HSEsol gives Hf4Mo [Fmmm] a V/N of 20.4 Å3/atom.
PBEsol gives Nb3Si5C8 [P3m1] (at 4 GPa) a V/N of 11.5 Å3/atom.
optB88-vdW gives Li2HgSnSSe3 [Cm] a V/N of 26.2 Å3/atom.
HSE06 gives BaPbMo2O8 [I-4] a V/N of 16.0 Å3/atom.